Computed values

| compound | space group | system | method | remark | result |
|---|---|---|---|---|---|
| ordered AlP₀.₂₅As₀.₇₅ | R3m, No. 160 | -1.5% isotropic strain within the (0001) plane | PET-MAD-S 1.6 (machine-learned potential) | - | total energy per atom referenced to zero strain 4.897 meV atom⁻¹; mean in-plane stress (negative in compression) -2.456 GPa |
| ordered Sn₀.₅Si₀.₅C | R3m, No. 160 | +2.4% isotropic strain within the (0001) plane | PET-OMAD-S (machine-learned potential) | - | total energy per atom referenced to zero strain 16.29 meV atom⁻¹; mean in-plane stress (negative in compression) 7.893 GPa |
| α-LiAlO₂ | R3̄m, No. 166 | +1.2% isotropic strain within the (0001) plane | PBEsol+D3 | - | total energy per atom referenced to zero strain 3.449 meV atom⁻¹; mean in-plane stress (negative in compression) 5.675 GPa |
| ScInGa₂O₆ (scandium indium gallium oxide) | R3, No. 146 | uniaxial strain ∥ [11̄00]: -1.2% | MACE-MPA-0 (machine-learned potential) | - | total energy per atom referenced to zero strain 1.017 meV atom⁻¹; longitudinal stress in uniaxial tension (+) or compression (−) -2.421 GPa |
| Pt-Cu-Al compound Pt₂CuAl | P4/mmm, No. 123 | +0.5% isotropic strain within the (100) plane | PET-MAD-S 1.6 (machine-learned potential) | - | total energy per atom referenced to zero strain 0.584 meV atom⁻¹; mean in-plane stress (negative in compression) 1.339 GPa |
| Si₃Ge₂Sn | Imm2, No. 44 | +2.4% isotropic strain within the (001) plane | r²SCAN | - | total energy per atom referenced to zero strain 11.04 meV atom⁻¹; mean in-plane stress (negative in compression) 3.151 GPa |
| α-WB | I4₁/amd, No. 141 | -4.5% [001] uniaxial strain, lateral dimensions fixed | PET-OMAD-S (machine-learned potential) | - | total energy per atom referenced to zero strain 38.29 meV atom⁻¹; longitudinal stress in uniaxial tension (+) or compression (−) -28.61 GPa |
| TiSe₂ (titanium selenide) | - | 2D slab, biaxially strained in plane by +2.4% | PET-OMat-S (machine-learned potential) | - | total energy per atom referenced to zero strain 8.608 meV atom⁻¹; average in-plane stress (tensile positive) 1.511 N/m |
| Mn₃Co₂O₅ (manganese cobalt oxide) | R3̄m, No. 166 | -1.5% isotropic strain within the (112̄0) plane | CHGNet 0.3.0 (machine-learned potential) | - | total energy per atom referenced to zero strain 2.174 meV atom⁻¹; mean in-plane stress (negative in compression) -2.187 GPa |
| CoNi3Si8 | C2/m | +0.75% biaxial strain in the (010) plane | GFN1-xTB (tight binding) | - | total energy per atom referenced to zero strain 0.671 meV atom⁻¹; mean in-plane stress (negative in compression) 0.886 GPa |
| Ta-W-Mo compound Ta₂W₂Mo | Fmm2, No. 42 | uniaxial strain ∥ [001]: -2.4% | MACE-MPA-0 (machine-learned potential) | - | total energy per atom referenced to zero strain 7.991 meV atom⁻¹; longitudinal stress in uniaxial tension (+) or compression (−) -6.362 GPa |
| MoReSe₄ (molybdenum rhenium selenide) | - | 2D slab, biaxially strained in plane by +0.5% | PET-OMAD-S (machine-learned potential) | - | total energy per atom referenced to zero strain 0.628 meV atom⁻¹; average in-plane stress (tensile positive) 0.654 N/m |
| Ge₃Si₁₁ | R3m, No. 160 | uniaxial strain ∥ [0001]: +0.5% | SevenNet-l3i5 (machine-learned potential) | - | total energy per atom referenced to zero strain 0.210 meV atom⁻¹; longitudinal stress in uniaxial tension (+) or compression (−) 0.635 GPa |
| TaWMo₂N₂ (tantalum tungsten molybdenum nitride) | P2₁/m, No. 11 | uniaxial strain ∥ [100]: -1.5% | SevenNet-0 (machine-learned potential) | - | total energy per atom referenced to zero strain 1.373 meV atom⁻¹; longitudinal stress in uniaxial tension (+) or compression (−) -2.423 GPa |
| InAg₃O₂ (indium silver oxide) | Cmce, No. 64 | -0.5% isotropic strain within the (100) plane | PET-OMat-S (machine-learned potential) | doubtful: it relaxed to a cell whose proportions differ from the given one's by over 8% | total energy per atom referenced to zero strain 0.145 meV atom⁻¹; mean in-plane stress (negative in compression) -0.161 GPa |
| ScSb₃Se₄Te₂ | R3m, No. 160 | uniaxial strain ∥ [0001]: +2% | MACE-MPA-0+D3(BJ) (machine-learned potential) | - | total energy per atom referenced to zero strain 1.359 meV atom⁻¹; longitudinal stress in uniaxial tension (+) or compression (−) 0.787 GPa |